First-principles data

Compound & Space group & System & Method & Remark & Result \\
\hline
zinc-blende ZnSe & - & point defect Ti_Zn, total magnetization (μB): 0 for q = +2, 1 for q = +1 & r2SCAN & this method missed its lab check & (+/2+) CTL above the VBM 0.32 eV; (+/2+) CTL below the CBM 1.56 eV \\
monoclinic Ga2O3 & - & Ca_Ga-V_Ga associate, on the 4-fold O-coordinated Ga site (mean Ga–O 1.84 Å) and the 6-fold O-coordinated Ga site (mean Ga–O 2.00 Å), magnetic moment 2 μB in the +2 charge state and 1 μB in the +1 state, metastable configuration for charges +2 and +1 & DD-r2SCAN & one charge is never the lowest (negative U); the same atoms are lower as another defect; may be a broken-symmetry spin state & (+/2+) CTL above the VBM 0.82 eV; (+/2+) CTL below the CBM 4.72 eV \\
corundum (Al2O3) & - & N_O-V_O associate, total spin moment of 1 μB in the +2 charge state and 0 μB in the +1 charge state, with a metastable structure in the +1 charge state & r2SCAN & this method missed its lab check & (+/2+) CTL above the VBM 1.28 eV; (+/2+) CTL below the CBM 5.87 eV \\
an adatom of K on free-standing monolayer PdSe2 (pentagonal) & - & - & HSE06 & a charge is only barely stable; such values missed their lab check & (-/0) CTL above the VBM 2.17 eV; (-/0) CTL below the CBM 0.04 eV; absolute (0/-1) transition level (vacuum level = 0) -3.80 eV \\
CuAu-I ordered InGaAs2 & P-4m2 & Ta on Ga's site, net spin 0 μB at charge +2 and 1 μB at charge +1 & r2SCAN & this method missed its lab check & (+/2+) CTL above the VBM 0.02 eV; (+/2+) CTL below the CBM 0.28 eV \\
wurtzite ZnO & P6_3mc & point defect Mo_Zn, total magnetization (μB): 0 for q = +4, 1 for q = +3 & r2SCAN & an unsure charge correction; one charge would lose its carrier to a band; this method missed its lab check & (3+/4+) CTL above the VBM -0.26 eV; (3+/4+) CTL below the CBM 1.51 eV \\
monoclinic HfO2 & P21/c & Nb on Hf's site next to interstitial F, in its lowest form at each charge & r2SCAN & not checked against measurements & (0/+) CTL above the VBM 0.39 eV; linear pressure coefficient of ε(+1/0) − E_VBM 24 meV/GPa; shift per unit pressure of the (+1/0) trap depth measured from the conduction band edge, EC − ET -19 meV/GPa \\
zinc-blende GaAs & - & Sn_Ga-V_Ga associate, total magnetization (μB): 1 for q = -1, 0 for q = -2 & HISS & this method missed its lab check & (2-/-) CTL above the VBM 0.70 eV; (2-/-) CTL below the CBM 1.02 eV \\
monoclinic ZrO2 & - & point defect Zn_Zr, total magnetization (μB): 2 for q = +2, 1 for q = +1 & HISS & the same atoms are lower as another defect; one charge is never the lowest (negative U); the host itself traps this carrier about as well; this method missed its lab check & (+/2+) CTL above the VBM 1.20 eV; (+/2+) CTL below the CBM 4.94 eV \\
hafnon (HfSiO4) & - & point defect Zn_Hf, total magnetization (μB): 1 for q = +1, 0 for q = 0 & HISS & the same atoms are lower as another defect; this method missed its lab check & (0/+) CTL above the VBM 1.07 eV; (0/+) CTL below the CBM 7.14 eV \\
tetragonal SrTiO3 & I4/mcm & vacancy of Ti, net spin 1 μB at charge -3 and 0 μB at charge -4 & HISS & one charge is never the lowest (negative U); depends on the cell's size; the host itself traps this carrier about as well; may include a distortion of the host itself; this method missed its lab check & (4-/3-) CTL above the VBM 1.01 eV; (4-/3-) CTL below the CBM 3.05 eV \\
luzonite-type Ga0.75Al0.25As & - & point defect Cl_i, ordered alloy & DD-RSH-CAM & a lower state may be missing; this method missed its lab check & (-/+) CTL above the VBM 1.01 eV; (-/+) CTL below the CBM 0.88 eV \\
rhombohedral LaAlO3 & - & Ca_La-N_O associate, ground-state configuration in each charge state & DD-r2SCAN & its two charges lie on unlike sites or axes; not checked against measurements & (3+/4+) CTL above the VBM 0.84 eV \\
free-standing 1T-ZrSe2 monolayer with Co at the Zr site & - & - & r2SCAN+rVV10 & depends on the cell's size; a carrier spreads over the cell; such values missed their lab check & (-/0) CTL above the VBM 0.16 eV; (-/0) CTL below the CBM 0.68 eV; absolute (0/-1) transition level (vacuum level = 0) -5.83 eV \\
extra Ga atom in densified amorphous SiO2 & - & energetically preferred site of each cell, arithmetic mean over cells & DD-PBE0 on r2SCAN geometries & not checked against measurements; the glass is a bond-switching model & (+/3+) CTL above the VBM 3.41 eV; (0/+) CTL above the VBM 7.32 eV \\
rhombohedral BaTiO3 & R3m & Ta on Ti's site & DD-RSH-CAM & spin-orbit coupling matters here, and is left out; less sure for a partly filled d or f shell; this method missed its lab check & (0/+) CTL above the VBM 3.73 eV; (0/+) CTL below the CBM 1.46 eV \\
ordered Ga0.75Al0.25P & P-43m & point defect Re_Ga, ordered alloy & G0W0@r2SCAN + r2SCAN relaxation energies & spin-orbit coupling matters here, and is left out; less sure for a partly filled d or f shell; not converged with the cell's size; not checked against measurements & (0/+) CTL above the VBM 0.76 eV; (-/0) CTL above the VBM 2.00 eV \\
wurtzite AlN & P63mc & Ca on Al's site next to a vacancy of N, net spin 0 μB at charge 0 and 1 μB at charge -1 & DD-r2SCAN & - & (-/0) CTL above the VBM 5.11 eV; (-/0) CTL below the CBM 1.53 eV \\
Al8SbAs7 & F-43m & Sn on Al's site, an ordered alloy, on the 16e site with 4 As neighbours at a mean 2.48 Å & DD-RSH-CAM & this method missed its lab check & (0/+) CTL above the VBM 1.69 eV; (0/+) CTL below the CBM 0.10 eV \\
rhombohedral AlF3 & - & point defect Se_F & G0W0@r2SCAN + r2SCAN relaxation energies & the host's gap may be too narrow; not converged with the cell's size; not checked against measurements & (0/+) CTL above the VBM 6.09 eV; (-/0) CTL above the VBM 8.82 eV \\
zinc-blende ZnS & F-43m & point defect Ta_i & r2SCAN with HSE06 band edges & a lower state may be missing; spin-orbit coupling matters here, and is left out; less sure for a partly filled d or f shell; an unsure finite-size correction; the host's gap may be too narrow & (2+/3+) CTL above the VBM 0.72 eV; (2+/3+) CTL below the CBM 2.66 eV \\
rhombohedral YOF & R-3m & point defect Sr_Y & DD-RSH-CAM & the host's gap may be too wide; this method missed its lab check & (+/2+) CTL above the VBM 1.96 eV; (+/2+) CTL below the CBM 6.56 eV; (-/+) CTL above the VBM 2.58 eV; (-/+) CTL below the CBM 5.95 eV \\
zinc-blende GaP & F-43m & point defect I_P & DD-RSH-CAM & a charge may not be stable & (+/2+) CTL above the VBM 1.77 eV; (+/2+) CTL below the CBM 0.54 eV; (0/+) CTL above the VBM 1.83 eV; (0/+) CTL below the CBM 0.48 eV \\
cubic BN & - & point defect Pt_i & r2SCAN with HSE06 band edges & a lower state may be missing; the guest may have taken a host atom's site; not converged with the cell's size; spin-orbit coupling matters here, and is left out; less sure for a partly filled d or f shell; the host's gap may be too narrow & (0/+) CTL above the VBM 2.91 eV; (0/+) CTL below the CBM 2.88 eV; (-/0) CTL above the VBM 3.83 eV; (-/0) CTL below the CBM 1.96 eV \\